compound & case & method & remark & ΔE$_{elec}$ of reaction [eV] & Gibbs reaction energy at 200 °C, all gases at 1 bar each [eV] & Gibbs reaction energy at 300 °C, all gases at 1 bar each [eV] & Gibbs reaction energy at 400 °C, all gases at 1 bar each [eV] \\
\hline
reaction Ni(iPr-dad)2(g) → Ni(s) + 8 C(s) + 2 N2(g) + 8 CH4(g) & iPr-dad: 1,4-diisopropyl-1,4-diazabutadiene & r2SCAN+rVV10//rev-vdW-DF2 & this method missed its lab check, putting depositions too far uphill & -4.63 & -11.39 & -12.64 & -13.86 \\